| crystal | symmetry | system | method | remark | result |
|---|---|---|---|---|---|
| amorphous In-Ga-Zn oxide (In:Ga:Zn = 1:3:2) | - | O atom (bonded to 1 In, 1 Ga and 1 Zn; 2.68 Å from the defect) at an O vacancy (charge +2; the missing O was bonded to 2 In, 1 Ga and 1 Zn; nearest metals Zn at 2.2 Å, In at 2.3 Å, In at 2.3 Å, Ga at 2.9 Å and Ga at 3.2 Å) | LAK on r2SCAN geometries | such values missed their lab check; a learned potential made the glass | C_Q (e²qQ/h) of ¹⁷O 4.60 MHz |
| AlAs | F-43m | In on Al's site at the Al core of the 30° Shockley partial, Burgers vector 1/6⟨112⟩, line along ⟨110⟩, glide plane (111), core structure: glide set, with its core atoms paired along the line, one defect per 16.1 Å of line | r2SCAN | - | dNN(In) at the dislocation core, q = 0 2.60 angstrom; net atomic charge of In at the dislocation core from Löwdin population analysis, charge state 0 0.11 e; core-centre distance of the minimum-energy site, charge 0 0.6 angstrom; ΔV/V (Voronoi) of its most favorable site in the clean core (q = 0) 0.9 % |